Calculated properties

a mean-field microkinetic model on RPBE//rev-vdW-DF2 (worse than guessing on published processes) gives thermal ALD of Rh on Rh(211) from Rh(acetylacetonate)(CO)2, followed by O3 (doses: 10 Pa for 2 s then 100 Pa for 10 s, with 5 s purges, acac: acetylacetonate) (remark: this model missed its lab check; every site acts as a step edge in the model; the precursor already loosens a ligand as it lands; the model has no sink for the precursor's carbon, so any that stays limits growth; crowding rests on a rough rule; saturation is unsure, as dense layers rebuild the surface; self-limited growth) a net Rh gain per ALD cycle at a substrate temperature of 200 °C of 4.8 atoms/nm².